At the DFT (PBEsol) level, polar orthorhombic (Pca21) ZrO2 with Ga on 6.25% of the cation sites and compensating vacancies on 1.56% of the O sites (fully relaxed, single Zr30Ga2O63 SQS) (remark: not checked against measurements) shows a calculated bandgap (counting any defect levels) of 3.58 eV.
According to HSE06 on r2SCAN+rVV10 geometries, polar orthorhombic (Pca21) ZrO2 with Sr on 3.12% of the cation sites and compensating vacancies on 1.56% of the O sites (film orientation (111), biaxial strain +2%, one Zr31SrO63 SQS, switching path: uniform, polar ↔ spacer layer swap) has a calculated bandgap (at the transition state) of 5.28 eV.
According to rev-vdW-DF2, a 3-layer stack of MoSe2 in AbA CaC AbA stacking (sites lettered from the bottom, anions in capitals) (remark: not checked against measurements) has a calculated bandgap of 1.02 eV.
At the DFT (PBEsol) level, tetragonal (P42/nmc) ZrO2 with La on 12.5% of the cation sites and compensating vacancies on 3.12% of the O sites, with the dopants clustered on neighbouring sites (σ = 0, Zr28La4O62 supercell) (remark: not checked against measurements; the tetragonal cell is distorted, and is tetragonal only on average) shows a calculated bandgap (counting any defect levels) of 3.75 eV.
At the r2SCAN+rVV10 level, rutile TiO2 ((110) film clamped to the lattice of SnO2, space group Ima2) (remark: not checked against measurements) shows a calculated bandgap of 2.47 eV.
According to DFT-LDA, the Ruddlesden-Popper phase Sr5Ti4O13 (coherent (001) epitaxy on SrRuO3, no misfit relaxation, film symmetry C2/c) (remark: not checked against measurements) has a calculated bandgap of 1.84 eV.
According to HSE06 on r2SCAN+rVV10 geometries, polar orthorhombic (Pca21) Hf0.5Zr0.5O2 with Cd on 3.12% of the cation sites and compensating vacancies on 1.56% of the O sites (stress-free, one quasi-random Zr16Hf15CdO63 cell, uniform polarization reversal with the polar and spacer layers swapping roles) (remark: the band's highest image may be no saddle; another path to the same state is lower) has a calculated bandgap (at the transition state) of 4.73 eV.
At the DFT (PBEsol) level, sphalerite-structure Ga0.75Sc0.25N:Lu (16.7 at.% of cations) (fully relaxed, single Ga28Sc12Lu8N48 SQS) (remark: the same calculation in HSE06 missed its lab check) shows a calculated bandgap (counting any defect levels) of 2.24 eV.
At the HSE06 on r2SCAN+rVV10 geometries level, cubic (B1) Al0.75Sc0.25N with 18.8% Be on the cation sublattice and 6.25% compensating vacancies on the N sublattice (fully relaxed, single Al27Sc12Be9N45 SQS) (remark: this method missed its lab check) shows a calculated bandgap (counting any defect levels) of 2.51 eV.
According to r2SCAN meta-GGA, polar orthorhombic (Pca2_1) HfO2, Zr on 75% of cation sites, dopants filling adjacent cation planes in turn, planes normal to the polar phase's c axis (σ = 0, Zr24Hf8O64 supercell) has a calculated bandgap (counting any defect levels) of 4.45 eV.
At the DFT (PBEsol) level, HfO2:Ti (12.5 cat%) in the monoclinic P21/c phase (film constrained in plane to the (001) net of the polar phase, biaxially strained by +2%, own lowest-energy orientation, alloy modeled by one Hf28Ti4O64 SQS) (remark: not checked against measurements) shows a calculated bandgap (counting any defect levels) of 2.93 eV.
At the HSE06 on r2SCAN+rVV10 geometries level, the SnS-type GeS monolayer (under +4% uniaxial strain along the armchair direction, zigzag lattice constant fixed, relaxed from a polar initial structure) (remark: not checked against measurements) shows a calculated bandgap of 2.50 eV.
At the r2SCAN+rVV10 level, Al0.75Sc0.25N in the NaCl (B1) structure containing 8.33% zinc and 8.33% silicon on the metal sites (fully relaxed, single Al28Sc12Si4Zn4N48 SQS) (remark: the same calculation in HSE06 missed its lab check) shows a calculated bandgap (counting any defect levels) of 1.29 eV.
According to HSE06 on r2SCAN+rVV10 geometries, AlN in the flat-layer P6_3/mmc-type hexagonal structure (planarity imposed), with Ca on 12.5% and Si on 12.5% of cation sites (fully relaxed, single Al36Ca6Si6N48 SQS) (remark: this method missed its lab check) has a calculated bandgap (counting any defect levels) of 3.61 eV.
According to r2SCAN+rVV10, the tetragonal polymorph of HfO2 (P42/nmc) with titanium replacing 6.25% of the host cations (film constrained in plane to the (001) net of the polar phase, biaxially strained by -3%, own lowest-energy orientation, alloy modeled by one Hf30Ti2O64 SQS) (remark: not checked against measurements; the tetragonal cell is distorted, and is tetragonal only on average) has a calculated bandgap (counting any defect levels) of 3.90 eV.
According to DFT (PBEsol), antipolar orthorhombic (Pbca) ZrO2 with Mg on 3.12% of the cation sites and compensating vacancies on 1.56% of the O sites (stress-free, one quasi-random Zr31MgO63 cell) (remark: not checked against measurements) has a calculated bandgap (counting any defect levels) of 3.64 eV.
At the HSE06 on r2SCAN+rVV10 geometries level, aluminum-doped ZrO2, antipolar orthorhombic phase (Pbca), 6.25% of cation sites doped, 1.56% of oxygen sites vacant as compensation (film constrained in plane to the (111) net of the polar phase, biaxially strained by -1%, own lowest-energy orientation, alloy modeled by one Zr30Al2O63 SQS) (remark: not checked against measurements) shows a calculated bandgap (counting any defect levels) of 5.32 eV.
At the DFT (PBEsol) level, Al0.75Sc0.25N in the flat-layer P6_3/mmc-type hexagonal structure (planarity imposed), with Zn on 2.08% and Si on 2.08% of cation sites (fully relaxed, single Al34Sc12SiZnN48 SQS) (remark: the same calculation in HSE06 missed its lab check) shows a calculated bandgap (counting any defect levels) of 1.89 eV.
According to HSE06 on r2SCAN+rVV10 geometries, Sr and Zr co-doped wurtzite GaN (8.33% and 8.33% of cation sites, respectively) (stress-free, single Ga40Sr4Zr4N48 special quasirandom structure, collective polarization reversal through the hexagonal-BN-like intermediate) has a calculated bandgap (at the transition state) of 2.21 eV.
According to DD-PBE0 on r2SCAN+rVV10 geometries, perovskite-structured BaTiO3 (film orientation: (110), biaxial strain: 0%, SG: R3m) (remark: not checked against measurements) has a calculated bandgap of 3.89 eV.
At the HSE06 on r2SCAN+rVV10 geometries level, 4H-LaYbO3 (fully relaxed, space group P31c) (remark: not checked against measurements; the 4H hexagonal cell is probably only metastable; the 4H hexagonal cell's phonons weren't tested; 4f levels left out) shows a calculated bandgap of 5.58 eV.
At the HSE06 on r2SCAN+rVV10 geometries level, wurtzite GaN alloyed with Sc at 25% of the cation sites ((0001)-oriented film at 0% epitaxial strain, biaxial, one Ga36Sc12N48 special quasirandom structure, uniform switching through the hexagonal layered (h-BN-type) phase) shows a calculated bandgap (at the transition state) of 3.21 eV.
At the optB88-vdW//rev-vdW-DF2 level, MoCl4 [P-31m] (remark: has imaginary modes; open d shells are described poorly without a U; on a k-mesh that can miss the band edges) shows a calculated bandgap of 0.24 eV.
At the HSE06 on r2SCAN+rVV10 geometries level, polar orthorhombic (Pca21) ZrO2 with Y on 6.25% of the cation sites and compensating vacancies on 1.56% of the O sites (film orientation (111), biaxial strain +1%, one Zr30Y2O63 SQS, switching path: uniform, polar ↔ spacer layer swap) shows a calculated bandgap (at the transition state) of 5.12 eV.